With PET-MAD-S 1.6 (machine-learned potential), we obtain for ordered Hf₀.₅Zr₀.₅O₂ (P2₁/m) a volume per atom of 20.9 Å³/atom.
With LDA, we obtain for NbSbTi₂ (Ama2) (remark: doubtful: it includes the strain energy of another functional's geometry) a formation energy of -0.39 eV atom⁻¹.
Calculations on BaMgNF (P4/nmm) with r2SCAN yield an electron effective mass m* of 1.11 mₑ.
With LDA, we obtain for Mg₄O₇Te (R3) a formation energy of -1.61 eV atom⁻¹.